Relaxed structures from a DFT study of these cases:
- an N vacancy with added H near the interface of h-BN on monolayer MoS2
- an N vacancy near the interface of h-BN on monolayer MoS2

They can include metastable forms and reference structures, such as a clean host or a free molecule. Learned potentials proposed many of the starting structures, and made any amorphous part.

A periodic cell (B126HMo26N125S52, charge +2), relaxed in r2SCAN+rVV10:
330
Lattice="11.4384 0 0 0 19.8119 0 0 0 16.3476" pbc="T T T"
S 2.486 0 1.531
S 10.847 0.76 1.531
S 7.767 1.52 1.527
S 4.687 2.283 1.526
S 1.608 3.046 1.526
S 9.969 3.806 1.525
S 6.889 4.567 1.523
S 3.807 5.331 1.523
S 0.729 6.094 1.522
S 9.091 6.855 1.522
S 6.009 7.617 1.522
S 2.927 8.38 1.521
S 11.289 9.142 1.521
S 8.209 9.903 1.522
S 5.128 10.665 1.523
S 2.049 11.424 1.522
S 10.403 12.187 1.522
S 7.324 12.95 1.525
S 4.248 13.709 1.524
S 1.165 14.474 1.532
S 9.518 15.239 1.528
S 6.442 15.999 1.527
S 3.367 16.764 1.527
S 0.283 17.529 1.534
S 8.643 18.286 1.531
S 5.566 19.049 1.528
Mo 9.085 0.253 3.086
Mo 6.007 1.014 3.083
Mo 2.928 1.778 3.084
Mo 11.287 2.54 3.083
Mo 8.208 3.299 3.081
Mo 5.128 4.062 3.08
Mo 2.048 4.826 3.08
Mo 10.409 5.587 3.079
Mo 7.33 6.347 3.078
Mo 4.248 7.11 3.078
Mo 1.169 7.873 3.078
Mo 9.529 8.634 3.078
Mo 6.449 9.395 3.079
Mo 3.368 10.155 3.079
Mo 0.288 10.918 3.078
Mo 8.645 11.678 3.079
Mo 5.567 12.44 3.081
Mo 2.493 13.195 3.082
Mo 10.833 13.963 3.081
Mo 7.76 14.727 3.084
Mo 4.684 15.488 3.082
Mo 1.608 16.261 3.084
Mo 9.961 17.014 3.09
Mo 6.883 17.777 3.085
Mo 3.808 18.542 3.086
Mo 0.727 19.305 3.093
S 2.492 0.005 4.642
S 10.843 0.768 4.641
S 7.765 1.524 4.638
S 4.688 2.287 4.638
S 1.608 3.052 4.637
S 9.968 3.81 4.636
S 6.888 4.57 4.635
S 3.807 5.333 4.635
S 0.729 6.096 4.635
S 9.091 6.856 4.634
S 6.009 7.617 4.634
S 2.927 8.378 4.634
S 11.288 9.14 4.634
S 8.209 9.901 4.635
S 5.128 10.661 4.635
S 2.048 11.418 4.634
S 10.402 12.181 4.634
S 7.324 12.945 4.636
S 4.251 13.706 4.637
S 1.163 14.472 4.617
S 9.515 15.232 4.64
S 6.441 15.997 4.638
S 3.372 16.762 4.639
S 8.639 18.288 4.641
S 5.567 19.051 4.64
S 0.285 17.525 4.652
H 1.114 14.951 6.661
N 1.107 14.99 7.735
N 1.141 8.333 7.95
B 1.413 9.743 7.949
N 0.321 10.697 7.939
B 4.684 0.315 7.966
N 8.503 0.296 7.958
B 2.231 0.794 7.984
N 6.046 0.774 7.95
N 3.59 1.246 7.97
B 11.227 1.251 7.968
N 1.142 1.716 7.963
B 8.77 1.724 7.965
B 6.319 2.197 7.977
N 10.136 2.179 7.962
B 3.868 2.672 7.979
N 7.683 2.661 7.984
B 1.417 3.146 7.958
N 5.229 3.135 7.999
N 2.777 3.609 7.974
B 10.405 3.609 7.969
N 0.326 4.08 7.955
B 7.953 4.083 8.017
N 9.316 4.549 8.003
B 5.502 4.556 8.037
B 3.051 5.029 7.997
B 0.598 5.501 7.964
N 4.412 5.497 8.041
N 1.96 5.971 7.976
B 9.585 5.969 8.007
N 10.946 6.443 7.973
B 4.683 6.914 8.048
N 8.495 6.913 8.043
B 2.232 7.386 7.98
N 3.593 7.86 8.015
B 11.217 7.858 7.963
B 8.764 8.327 8.017
B 6.313 8.798 8.043
N 10.126 8.805 7.973
B 3.865 9.271 8.001
N 7.674 9.274 8.025
N 5.224 9.748 8.017
N 2.772 10.224 7.966
B 10.395 10.214 7.961
B 7.941 10.684 7.996
B 5.496 11.157 7.992
N 9.305 11.164 7.979
B 3.049 11.628 7.973
N 6.855 11.637 7.986
B 0.59 12.096 7.958
N 4.402 12.111 7.98
N 1.949 12.595 7.966
B 9.564 12.567 7.996
B 7.124 13.046 7.985
N 10.937 13.054 7.99
B 4.681 13.514 7.99
N 8.492 13.529 8.002
B 2.26 13.972 7.966
N 6.034 13.997 7.983
B 11.161 14.436 7.99
N 3.576 14.474 8.003
B 8.743 14.935 8.027
B 6.296 15.406 7.987
B 3.838 15.883 8.007
N 7.67 15.879 8.003
N 5.195 16.352 7.987
B 1.35 16.469 8.001
N 2.702 16.841 8.037
B 7.953 17.283 7.994
B 5.499 17.761 7.977
N 9.356 17.752 8.017
N 6.869 18.224 7.963
B 3.058 18.253 8.029
B 0.615 18.735 8.023
N 4.405 18.703 7.986
N 1.949 19.16 8.024
B 9.58 19.18 7.99
B 7.133 19.646 7.954
N 10.958 19.604 7.993
N 6.864 5.024 8.057
B 7.134 6.441 8.065
N 6.044 7.385 8.072
N 10.145 15.422 8.056
B 10.395 16.81 8.051
N 2.219 0.777 11.239
N 11.206 1.249 11.241
N 3.035 11.627 11.245
N 0.584 12.098 11.231
B 1.947 12.565 11.234
N 9.572 12.57 11.245
B 10.933 13.037 11.234
N 4.67 13.515 11.242
N 2.219 13.985 11.195
B 3.583 14.456 11.227
N 11.206 14.457 11.191
B 1.13 14.925 11.198
N 8.756 14.93 11.236
N 6.305 15.402 11.25
B 10.115 15.399 11.221
N 3.853 15.873 11.212
N 1.401 16.344 11.151
B 5.217 16.346 11.246
B 2.767 16.817 11.204
N 10.389 16.816 11.193
B 0.311 17.291 11.196
N 7.938 17.288 11.242
N 5.487 17.76 11.244
B 9.298 17.763 11.235
N 3.036 18.231 11.209
N 0.585 18.703 11.196
B 4.4 18.706 11.246
B 1.948 19.178 11.226
N 9.572 19.175 11.229
B 10.932 19.651 11.234
N 4.67 0.306 11.252
B 8.481 0.31 11.256
B 6.032 0.781 11.264
B 3.581 1.252 11.258
B 1.129 1.724 11.253
N 8.755 1.721 11.256
N 6.303 2.192 11.264
B 10.116 2.196 11.259
N 3.852 2.664 11.261
B 7.665 2.667 11.267
N 1.401 3.135 11.257
B 5.214 3.138 11.268
B 2.763 3.609 11.264
N 10.388 3.607 11.26
B 0.311 4.08 11.264
N 7.937 4.079 11.265
N 5.486 4.551 11.265
B 9.298 4.552 11.267
N 3.035 5.022 11.263
B 6.847 5.023 11.269
N 0.584 5.494 11.263
B 4.396 5.495 11.268
B 1.945 5.965 11.267
N 9.571 5.966 11.265
N 7.12 6.438 11.266
B 10.932 6.437 11.267
N 4.668 6.909 11.266
B 8.481 6.909 11.269
N 2.217 7.381 11.264
B 6.03 7.38 11.27
B 3.579 7.851 11.268
N 11.205 7.852 11.264
B 1.128 8.322 11.266
N 8.754 8.325 11.267
N 6.303 8.797 11.268
B 10.115 8.794 11.268
N 3.852 9.268 11.264
B 7.664 9.266 11.271
N 1.401 9.739 11.258
B 5.214 9.738 11.27
B 2.763 10.208 11.261
N 10.389 10.211 11.259
B 0.311 10.679 11.256
N 7.937 10.684 11.267
N 5.486 11.156 11.264
B 9.299 11.151 11.264
B 6.848 11.624 11.27
B 4.398 12.096 11.257
N 7.121 13.043 11.26
B 8.482 13.511 11.257
B 6.033 13.985 11.259
B 7.665 15.873 11.254
B 6.849 18.234 11.257
N 7.121 19.646 11.255
N 1.131 14.928 14.432
B 1.403 16.343 14.43
N 2.764 16.815 14.45
N 0.313 17.286 14.417
B 2.219 0.777 14.531
B 11.207 1.248 14.536
N 1.13 1.719 14.544
B 3.855 2.665 14.545
N 7.667 2.665 14.542
N 5.217 3.136 14.528
N 2.766 3.607 14.545
B 7.939 4.08 14.51
B 5.489 4.552 14.49
N 9.301 4.551 14.522
B 3.039 5.023 14.525
N 6.85 5.023 14.469
N 4.4 5.494 14.482
N 1.949 5.965 14.544
B 9.572 5.966 14.518
B 7.122 6.438 14.463
B 4.672 6.908 14.478
N 8.483 6.909 14.483
B 2.221 7.38 14.545
N 6.033 7.38 14.453
N 3.583 7.851 14.511
B 8.755 8.323 14.514
B 6.305 8.794 14.489
B 3.855 9.266 14.529
N 7.666 9.267 14.506
N 5.216 9.738 14.514
B 7.939 10.681 14.54
B 5.488 11.152 14.542
B 3.037 11.625 14.548
N 6.849 11.625 14.55
B 0.586 12.098 14.538
N 4.398 12.098 14.547
N 1.948 12.571 14.523
B 9.573 12.569 14.536
N 10.935 13.042 14.507
B 4.67 13.512 14.537
N 8.484 13.513 14.532
B 2.22 13.985 14.484
N 6.032 13.985 14.549
N 3.581 14.457 14.495
B 11.207 14.456 14.463
B 8.757 14.927 14.507
B 6.305 15.399 14.541
N 10.118 15.399 14.453
B 3.853 15.872 14.493
N 7.667 15.871 14.526
N 5.214 16.343 14.529
B 10.39 16.814 14.451
B 7.94 17.286 14.529
B 5.487 17.758 14.548
N 9.301 17.757 14.489
B 3.036 18.23 14.491
B 0.585 18.702 14.464
N 4.397 18.701 14.539
N 1.947 19.173 14.482
B 9.573 19.173 14.516
N 10.935 19.644 14.495
B 4.67 0.305 14.561
N 8.484 0.304 14.557
N 6.033 0.777 14.578
N 3.581 1.248 14.553
B 8.756 1.721 14.555
B 6.305 2.193 14.552
N 10.118 2.192 14.553
B 1.403 3.136 14.557
B 10.39 3.608 14.551
N 0.314 4.079 14.562
B 0.586 5.495 14.557
N 10.934 6.438 14.55
B 11.207 7.852 14.563
N 1.131 8.324 14.575
N 10.117 8.796 14.555
B 1.403 9.738 14.575
N 2.765 10.211 14.561
B 10.39 10.21 14.566
N 0.314 10.683 14.576
N 9.3 11.155 14.555
B 7.122 13.04 14.552
N 6.85 18.229 14.562
B 7.122 19.645 14.571

A periodic cell (B126HMo26N125S52, charge +2), relaxed in r2SCAN+rVV10:
330
Lattice="11.4384 0 0 0 19.8119 0 0 0 16.3476" pbc="T T T"
S 10.714 0.526 1.524
S 7.637 1.286 1.523
S 4.561 2.053 1.522
S 1.482 2.817 1.522
S 9.841 3.574 1.522
S 6.762 4.335 1.521
S 3.681 5.101 1.522
S 0.604 5.863 1.522
S 8.965 6.622 1.522
S 5.883 7.386 1.522
S 2.803 8.15 1.523
S 11.165 8.911 1.523
S 8.087 9.673 1.523
S 5.004 10.435 1.524
S 1.924 11.195 1.525
S 10.285 11.957 1.526
S 7.204 12.718 1.527
S 4.123 13.476 1.528
S 1.042 14.239 1.531
S 9.399 15.003 1.532
S 6.321 15.761 1.529
S 3.241 16.519 1.529
S 0.156 17.284 1.534
S 8.518 18.047 1.53
S 5.442 18.81 1.524
S 2.36 19.575 1.532
Mo 8.955 0.018 3.083
Mo 5.878 0.78 3.079
Mo 2.803 1.553 3.081
Mo 11.16 2.306 3.079
Mo 8.08 3.066 3.078
Mo 5.002 3.83 3.079
Mo 1.922 4.594 3.079
Mo 10.283 5.353 3.078
Mo 7.204 6.114 3.078
Mo 4.123 6.879 3.079
Mo 1.045 7.641 3.079
Mo 9.406 8.401 3.079
Mo 6.325 9.163 3.08
Mo 3.244 9.925 3.081
Mo 0.166 10.687 3.081
Mo 8.525 11.448 3.082
Mo 5.444 12.208 3.083
Mo 2.364 12.969 3.084
Mo 10.721 13.731 3.086
Mo 7.641 14.493 3.086
Mo 4.562 15.252 3.086
Mo 1.482 16.016 3.09
Mo 9.836 16.779 3.093
Mo 6.759 17.541 3.085
Mo 3.687 18.296 3.082
Mo 0.59 19.066 3.083
S 10.713 0.533 4.636
S 7.635 1.291 4.635
S 4.564 2.057 4.634
S 1.48 2.822 4.635
S 9.84 3.576 4.633
S 6.762 4.337 4.633
S 3.682 5.102 4.634
S 0.603 5.864 4.634
S 8.965 6.622 4.634
S 5.884 7.385 4.634
S 2.802 8.148 4.635
S 11.165 8.908 4.636
S 8.087 9.669 4.636
S 5.004 10.431 4.637
S 1.924 11.191 4.638
S 10.284 11.952 4.638
S 7.204 12.714 4.639
S 4.124 13.473 4.64
S 1.043 14.233 4.642
S 9.397 14.996 4.642
S 6.321 15.761 4.64
S 3.247 16.52 4.641
S 8.513 18.054 4.641
S 5.443 18.814 4.636
S 2.361 19.575 4.617
S 0.16 17.288 4.651
H 1.977 19.233 6.657
N 1.946 19.201 7.731
N 6.061 0.848 7.948
N 0.348 10.775 7.94
B 0.62 12.183 7.948
B 4.708 0.386 7.963
N 8.517 0.372 7.982
B 2.25 0.897 7.964
N 3.602 1.313 7.969
B 11.244 1.306 7.997
N 1.159 1.783 7.997
B 8.788 1.796 7.971
N 10.162 2.24 7.977
B 6.339 2.272 7.96
N 7.704 2.734 7.963
B 3.888 2.751 7.977
B 1.436 3.225 7.984
N 5.248 3.209 7.976
N 2.797 3.681 7.979
B 10.428 3.678 7.976
N 0.348 4.151 7.972
B 7.975 4.158 7.994
B 5.524 4.634 8.009
N 9.34 4.619 7.991
B 3.074 5.108 7.988
N 6.887 5.098 8.026
B 0.621 5.578 7.971
N 4.435 5.573 8.018
N 1.984 6.045 7.975
B 9.61 6.044 8.006
N 10.971 6.517 7.981
B 4.708 6.994 8.04
N 8.521 6.987 8.046
B 2.257 7.466 7.982
N 3.618 7.937 8.017
B 11.243 7.936 7.976
N 1.166 8.409 7.961
B 8.792 8.405 8.034
N 10.153 8.881 7.993
B 3.89 9.354 8.01
B 1.438 9.825 7.954
N 5.252 9.825 8.038
N 2.799 10.303 7.969
B 10.424 10.295 7.969
B 7.974 10.764 8.011
B 5.524 11.236 8.006
N 9.335 11.244 7.976
B 3.07 11.715 7.966
N 6.886 11.714 7.999
N 4.431 12.186 7.978
N 1.976 12.675 7.956
B 9.605 12.653 7.962
B 7.157 13.123 7.971
N 10.969 13.14 7.956
B 4.704 13.591 7.978
N 8.524 13.609 7.963
B 2.252 14.078 7.992
N 6.063 14.07 7.967
N 3.606 14.547 8
B 11.235 14.534 7.991
B 8.785 15.015 7.974
N 1.142 15.062 8.019
B 6.333 15.473 7.976
N 10.177 15.514 7.998
B 3.887 15.939 8.029
N 7.7 15.954 7.976
N 5.238 16.424 8.004
B 10.391 16.896 8.026
B 7.964 17.355 7.996
B 5.53 17.826 8
N 9.351 17.835 8.029
B 3.114 18.279 7.99
N 6.886 18.303 7.985
B 0.542 18.669 7.994
N 4.428 18.775 7.993
B 9.582 19.249 8.026
N 10.983 19.65 8.029
B 7.149 19.719 7.969
B 7.159 6.519 8.054
N 6.07 7.462 8.072
B 6.341 8.878 8.061
N 7.703 9.351 8.052
B 1.438 16.429 8.053
N 2.767 16.91 8.061
N 4.718 0.378 11.232
B 8.529 0.381 11.245
N 2.266 0.849 11.196
B 3.63 1.325 11.235
N 11.253 1.32 11.212
B 1.176 1.797 11.226
N 8.802 1.793 11.246
B 10.162 2.268 11.246
N 3.899 2.736 11.246
N 1.448 3.207 11.241
N 2.265 14.057 11.243
N 11.253 14.529 11.229
B 1.176 14.995 11.235
N 8.802 15.001 11.243
B 10.162 15.468 11.235
N 3.9 15.945 11.236
N 1.449 16.415 11.194
B 2.813 16.885 11.222
N 10.437 16.887 11.196
B 0.359 17.357 11.196
N 7.986 17.36 11.239
N 5.535 17.832 11.241
B 9.345 17.831 11.227
N 3.084 18.303 11.192
N 0.633 18.774 11.152
B 4.449 18.776 11.234
B 1.997 19.248 11.199
N 9.62 19.246 11.21
N 7.169 19.718 11.246
B 10.979 19.721 11.204
B 6.08 0.853 11.255
N 6.351 2.264 11.257
B 7.712 2.74 11.263
B 5.262 3.211 11.262
B 2.81 3.682 11.255
N 10.435 3.679 11.253
B 0.358 4.154 11.258
N 7.984 4.151 11.263
N 5.533 4.622 11.264
B 9.345 4.625 11.265
N 3.081 5.093 11.261
B 6.894 5.096 11.269
N 0.63 5.565 11.262
B 4.443 5.567 11.268
B 1.992 6.039 11.267
N 9.617 6.037 11.264
N 7.166 6.509 11.265
B 10.979 6.51 11.267
N 4.715 6.981 11.266
B 8.528 6.981 11.268
N 2.264 7.452 11.266
B 6.077 7.453 11.269
B 3.625 7.924 11.269
N 11.251 7.924 11.265
B 1.174 8.395 11.268
N 8.8 8.396 11.264
N 6.349 8.868 11.266
B 10.161 8.867 11.267
N 3.898 9.339 11.267
B 7.71 9.339 11.268
N 1.447 9.811 11.265
B 5.26 9.81 11.27
B 2.809 10.281 11.269
N 10.434 10.283 11.263
B 0.357 10.752 11.265
N 7.983 10.755 11.264
N 5.532 11.227 11.266
B 9.345 11.224 11.265
N 3.081 11.698 11.264
B 6.894 11.696 11.269
N 0.63 12.17 11.256
B 4.444 12.167 11.269
B 1.993 12.638 11.261
N 9.618 12.642 11.255
N 7.167 13.114 11.262
B 10.979 13.109 11.254
N 4.716 13.586 11.26
B 8.528 13.582 11.26
B 6.078 14.055 11.266
B 3.628 14.526 11.256
N 6.351 15.473 11.255
B 7.713 15.943 11.254
B 5.263 16.415 11.254
B 6.897 18.304 11.252
B 1.447 16.415 14.446
N 2.808 16.888 14.448
N 0.357 17.359 14.416
B 0.629 18.774 14.433
N 1.991 19.245 14.435
B 4.714 0.377 14.536
N 8.528 0.376 14.541
B 2.263 0.849 14.488
N 3.624 1.32 14.524
B 11.251 1.32 14.5
N 1.174 1.791 14.503
N 10.162 2.263 14.536
B 3.898 2.737 14.546
B 1.447 3.208 14.541
N 2.809 3.679 14.547
B 10.434 3.68 14.546
B 7.983 4.153 14.534
B 5.533 4.625 14.521
N 9.345 4.624 14.533
B 3.082 5.096 14.54
N 6.894 5.095 14.5
N 4.444 5.566 14.509
B 9.617 6.04 14.518
B 7.166 6.511 14.471
N 10.978 6.51 14.543
B 4.716 6.982 14.487
N 8.528 6.982 14.476
B 2.265 7.453 14.546
N 6.077 7.453 14.451
N 3.627 7.924 14.51
B 11.251 7.925 14.549
B 8.799 8.397 14.49
B 6.349 8.868 14.466
N 10.161 8.868 14.531
B 3.899 9.339 14.521
N 7.71 9.34 14.472
N 5.26 9.811 14.491
B 7.982 10.753 14.515
B 5.532 11.225 14.525
N 9.344 11.226 14.546
N 6.893 11.697 14.528
B 2.264 14.057 14.528
N 3.625 14.53 14.526
B 11.252 14.528 14.511
N 1.175 15.001 14.482
B 8.801 15 14.533
B 6.348 15.471 14.55
N 10.163 15.472 14.491
B 3.897 15.944 14.504
N 7.711 15.944 14.54
N 5.258 16.416 14.528
B 10.434 16.886 14.462
B 7.983 17.358 14.527
B 5.531 17.83 14.531
N 9.345 17.83 14.483
B 3.08 18.302 14.462
N 6.893 18.302 14.546
N 4.441 18.774 14.505
B 9.617 19.245 14.495
N 10.979 19.716 14.457
N 6.076 0.848 14.57
B 8.8 1.793 14.551
B 6.349 2.265 14.567
N 7.711 2.736 14.563
N 5.26 3.208 14.553
N 0.357 4.151 14.555
B 0.63 5.567 14.556
N 1.992 6.038 14.552
N 1.175 8.396 14.566
B 1.447 9.811 14.575
N 2.81 10.283 14.563
B 10.433 10.283 14.556
N 0.357 10.755 14.586
B 3.081 11.697 14.565
B 0.63 12.17 14.573
N 4.443 12.17 14.552
N 1.992 12.643 14.567
B 9.617 12.641 14.555
B 7.166 13.112 14.553
N 10.979 13.115 14.554
B 4.714 13.584 14.552
N 8.528 13.585 14.553
N 6.076 14.057 14.559
B 7.166 19.717 14.557

A periodic cell (B126HMo26N125S52, charge +2), relaxed in r2SCAN+rVV10:
330
Lattice="11.4384 0 0 0 19.8119 0 0 0 16.3476" pbc="T T T"
S 11.071 0.687 1.53
S 7.989 1.448 1.525
S 4.909 2.207 1.524
S 1.831 2.971 1.525
S 10.191 3.733 1.524
S 7.112 4.493 1.523
S 4.031 5.256 1.523
S 0.951 6.02 1.523
S 9.313 6.781 1.522
S 6.234 7.544 1.522
S 3.151 8.306 1.522
S 0.073 9.066 1.521
S 8.433 9.829 1.522
S 5.351 10.591 1.523
S 2.272 11.35 1.524
S 10.631 12.109 1.522
S 7.546 12.875 1.524
S 4.468 13.636 1.527
S 1.393 14.398 1.527
S 9.745 15.162 1.533
S 6.661 15.923 1.526
S 3.585 16.685 1.531
S 0.511 17.452 1.534
S 8.865 18.215 1.526
S 5.784 18.973 1.526
S 2.708 19.736 1.53
Mo 9.307 0.181 3.083
Mo 6.228 0.939 3.081
Mo 3.15 1.702 3.083
Mo 0.071 2.466 3.083
Mo 8.43 3.226 3.08
Mo 5.351 3.987 3.079
Mo 2.271 4.751 3.08
Mo 10.631 5.513 3.079
Mo 7.553 6.273 3.078
Mo 4.472 7.036 3.079
Mo 1.392 7.798 3.079
Mo 9.753 8.559 3.078
Mo 6.673 9.321 3.079
Mo 3.592 10.081 3.08
Mo 0.512 10.841 3.079
Mo 8.87 11.605 3.079
Mo 5.789 12.365 3.082
Mo 2.711 13.126 3.084
Mo 11.075 13.882 3.08
Mo 7.975 14.651 3.083
Mo 4.904 15.414 3.085
Mo 1.827 16.175 3.09
Mo 10.187 16.95 3.084
Mo 7.104 17.702 3.082
Mo 4.027 18.465 3.085
Mo 0.95 19.23 3.092
S 11.066 0.694 4.64
S 7.987 1.452 4.636
S 4.911 2.211 4.636
S 1.831 2.976 4.637
S 10.19 3.737 4.635
S 7.112 4.496 4.635
S 4.031 5.258 4.635
S 0.95 6.021 4.635
S 9.313 6.782 4.634
S 6.234 7.543 4.634
S 3.151 8.304 4.635
S 0.072 9.064 4.635
S 8.433 9.827 4.634
S 5.352 10.587 4.636
S 2.271 11.346 4.637
S 10.63 12.104 4.634
S 7.545 12.869 4.636
S 4.469 13.632 4.639
S 1.392 14.39 4.64
S 9.748 15.159 4.617
S 6.66 15.925 4.638
S 3.589 16.686 4.641
S 8.86 18.218 4.638
S 5.787 18.975 4.637
S 2.714 19.741 4.641
S 0.508 17.45 4.651
H 10.046 15.451 6.665
N 10.081 15.47 7.741
B 4.597 0.333 7.949
N 5.961 0.796 7.95
N 8.416 0.327 7.99
B 2.14 0.809 7.965
N 3.501 1.263 7.954
B 11.141 1.289 7.981
N 1.058 1.741 7.964
B 8.684 1.756 7.975
B 6.233 2.221 7.975
N 10.049 2.212 7.966
B 3.781 2.692 7.981
N 7.596 2.689 7.977
B 1.334 3.171 7.967
N 5.143 3.158 7.999
N 2.694 3.632 7.991
B 10.321 3.64 7.961
N 0.244 4.106 7.959
B 7.867 4.111 7.997
B 5.417 4.58 8.038
N 9.23 4.578 7.976
B 2.969 5.053 8.023
N 6.778 5.05 8.039
B 0.517 5.526 7.974
N 1.879 5.994 8.008
B 9.502 5.997 7.98
B 7.05 6.468 8.043
N 10.865 6.468 7.963
N 8.412 6.941 8.006
B 2.152 7.41 8.013
N 3.512 7.884 8.049
B 11.137 7.883 7.961
N 1.061 8.355 7.975
B 8.683 8.354 7.986
B 6.232 8.826 8.035
N 10.046 8.83 7.952
B 3.783 9.297 8.025
N 7.594 9.303 7.999
B 1.335 9.766 7.974
N 5.144 9.774 8.026
N 2.693 10.247 7.993
B 10.319 10.239 7.95
N 0.243 10.717 7.958
B 7.863 10.712 7.975
B 5.413 11.184 7.993
N 9.228 11.194 7.951
B 2.965 11.656 7.987
N 6.777 11.664 7.98
B 0.521 12.117 7.987
N 4.323 12.135 7.981
N 1.87 12.615 7.996
B 9.496 12.593 7.967
B 7.038 13.07 7.981
N 10.863 13.078 7.988
B 4.593 13.541 7.981
N 8.416 13.559 7.981
B 2.154 14.014 8.02
N 5.956 14.022 7.981
B 11.165 14.446 7.986
N 3.497 14.497 8
N 1.034 14.99 8.048
B 8.634 14.953 7.978
B 6.211 15.43 7.997
B 3.762 15.9 8
N 7.595 15.907 8.012
B 1.318 16.372 8.046
N 5.124 16.376 7.987
N 2.638 16.858 8.018
B 10.407 16.929 8.009
B 7.881 17.313 8.011
B 5.419 17.784 7.971
N 9.295 17.778 8.043
N 6.796 18.247 7.978
B 2.969 18.262 7.987
N 4.321 18.722 7.955
B 0.508 18.767 8.02
N 1.851 19.169 7.987
B 9.496 19.223 8.032
B 7.049 19.673 7.971
N 10.865 19.651 8.024
N 4.329 5.522 8.061
B 4.601 6.939 8.067
N 5.962 7.412 8.068
B 8.419 0.331 11.245
N 2.156 0.798 11.242
N 11.143 1.27 11.238
N 0.522 12.119 11.245
N 9.51 12.591 11.232
N 7.059 13.063 11.246
B 10.871 13.057 11.234
B 8.419 13.53 11.235
N 2.157 14.007 11.237
N 11.144 14.478 11.191
B 1.07 14.947 11.222
N 8.694 14.95 11.195
N 6.243 15.423 11.239
B 10.055 15.418 11.198
N 3.792 15.894 11.242
B 7.602 15.894 11.226
N 1.341 16.365 11.195
B 2.706 16.838 11.236
N 10.328 16.836 11.151
B 0.254 17.31 11.196
N 7.877 17.309 11.21
N 5.426 17.781 11.245
B 9.236 17.783 11.204
N 2.975 18.252 11.229
B 6.786 18.255 11.244
N 0.523 18.724 11.196
B 1.887 19.199 11.234
N 9.51 19.195 11.209
N 7.059 19.667 11.244
B 10.872 19.671 11.225
N 4.608 0.327 11.253
B 5.969 0.802 11.261
B 3.519 1.274 11.259
B 1.067 1.745 11.253
N 8.692 1.741 11.251
N 6.241 2.213 11.261
B 10.053 2.216 11.256
N 3.79 2.685 11.261
B 7.602 2.688 11.264
N 1.338 3.156 11.257
B 5.151 3.159 11.267
B 2.7 3.63 11.265
N 10.326 3.628 11.259
B 0.249 4.101 11.264
N 7.875 4.1 11.263
N 5.423 4.572 11.265
B 9.236 4.573 11.266
N 2.972 5.043 11.264
B 6.785 5.044 11.268
N 0.521 5.515 11.264
B 4.333 5.516 11.268
B 1.882 5.987 11.268
N 9.508 5.986 11.264
N 7.057 6.458 11.265
B 10.87 6.458 11.268
N 4.606 6.93 11.266
B 8.418 6.929 11.268
N 2.155 7.402 11.267
B 5.967 7.401 11.269
B 3.516 7.873 11.271
N 11.142 7.873 11.266
B 1.065 8.343 11.27
N 8.691 8.345 11.264
N 6.24 8.818 11.267
B 10.053 8.815 11.267
N 3.789 9.289 11.269
B 7.601 9.287 11.268
N 1.338 9.761 11.267
B 5.151 9.759 11.272
B 2.7 10.23 11.271
N 10.326 10.232 11.259
B 0.249 10.7 11.263
N 7.875 10.704 11.259
N 5.424 11.177 11.266
B 9.236 11.172 11.257
N 2.973 11.648 11.264
B 6.785 11.645 11.264
B 4.335 12.117 11.269
B 1.885 12.588 11.257
N 4.608 13.536 11.258
B 5.97 14.005 11.256
B 3.52 14.477 11.256
B 5.154 16.366 11.252
B 4.338 18.727 11.253
N 10.053 15.423 14.427
B 10.325 16.838 14.428
N 0.248 17.31 14.42
N 9.236 17.781 14.446
N 8.419 0.327 14.528
B 2.154 0.8 14.541
B 11.142 1.272 14.529
N 1.065 1.743 14.544
B 8.691 1.744 14.546
N 10.053 2.214 14.549
B 3.79 2.688 14.542
N 7.602 2.687 14.546
B 1.339 3.159 14.549
N 5.151 3.16 14.526
N 2.701 3.631 14.529
B 7.874 4.104 14.526
B 5.424 4.575 14.488
N 9.236 4.574 14.545
B 2.974 5.046 14.501
N 6.785 5.046 14.484
B 0.522 5.518 14.549
N 4.334 5.517 14.463
N 1.884 5.989 14.516
B 9.508 5.99 14.543
B 7.057 6.461 14.482
B 4.606 6.932 14.46
N 8.418 6.933 14.516
B 2.156 7.403 14.517
N 5.968 7.404 14.457
N 3.517 7.875 14.48
B 8.69 8.347 14.54
B 6.239 8.818 14.494
B 3.789 9.289 14.509
N 7.601 9.29 14.526
N 5.15 9.761 14.506
N 2.7 10.233 14.545
B 7.874 10.705 14.55
B 5.423 11.175 14.541
N 6.784 11.649 14.549
B 0.521 12.121 14.545
N 1.882 12.594 14.539
B 9.508 12.592 14.53
B 7.057 13.063 14.541
N 10.87 13.066 14.508
N 8.419 13.537 14.511
B 2.154 14.008 14.512
N 5.968 14.008 14.546
N 3.516 14.48 14.53
B 11.142 14.479 14.462
N 1.065 14.952 14.456
B 8.691 14.951 14.476
B 6.24 15.422 14.531
B 3.788 15.895 14.526
N 7.602 15.894 14.489
B 1.337 16.366 14.454
N 5.15 16.366 14.541
N 2.698 16.838 14.491
B 7.874 17.309 14.491
B 2.971 18.253 14.522
N 6.785 18.252 14.536
B 0.52 18.725 14.468
N 1.881 19.196 14.505
B 9.508 19.196 14.485
B 7.057 19.668 14.55
N 10.869 19.667 14.481
B 4.606 0.329 14.571
N 5.968 0.8 14.573
N 3.516 1.272 14.563
B 6.24 2.217 14.552
B 10.325 3.631 14.558
N 0.249 4.102 14.558
N 10.87 6.46 14.561
B 11.143 7.875 14.568
N 1.067 8.347 14.557
N 10.052 8.819 14.576
B 1.339 9.761 14.563
B 10.325 10.233 14.577
N 0.249 10.706 14.578
N 9.236 11.178 14.564
B 2.972 11.648 14.551
N 4.333 12.121 14.554
B 4.605 13.535 14.551
B 5.423 17.781 14.551
N 4.332 18.724 14.561
